First-principles data

1. clean Ta(110) surface, surface Ta atom (bonded to 2 H and 10 Ta, and to 2 Si of the adsorbate; 0.1 Å above the adsorbate-free surface's top heavy atom) beside reacted Si2H6 (split into H2Si2 (on Ta) and 4 × H (on Ta)), surface coverage 0.81 nm⁻²: r2SCAN ΔSCF on r2SCAN+rVV10 geometries (remark: its lab check passed, but had no case like this; other products may be lower) core-level Ta 4f7/2 binding energy (from the Fermi level, calibrated to one measured line) 22.11 eV, core-level Ta 4f7/2 binding-energy shift (relative to the substrate's own line) 0.54 eV, initial-state part of the Ta 4f7/2 shift (relative to the substrate's own line) 0.49 eV, final-state (screening) part of the Ta 4f7/2 shift (relative to the substrate's own line) 0.05 eV
2. clean c-TaN(100) with a distorted structure, surface Ta atom (bonded to 5 N, and to Ga of the adsorbate; 0.7 Å below the adsorbate-free surface's top heavy atom) beside reacted GaCl3 (split into Cl2Ga (on Ta) and Cl (on Ta)), surface coverage 0.65 nm⁻²: r2SCAN ΔSCF on r2SCAN+rVV10 geometries (remark: its lab check passed, but had no case like this; the thin slab distorts; the surface is metastable, as it has a lower form; the slab is probably too thin, so it may be 0.4 eV off; its calibration, in a metal, may not carry over; other products may be lower) core-level Ta 4f7/2 binding energy (from the Fermi level, calibrated to one measured line) 23.68 eV